DFT results

Calculations on triclinic AgGa7Ti8O28 in P1, #1 with HSE yield a net spin moment of 0.00 μB per atom.

With r²SCAN, we obtain for a neutral N vacancy in hexagonal YHgHf2N2 in P63/mmc, #194 (N-rich) a ΔEf of 4.70 eV.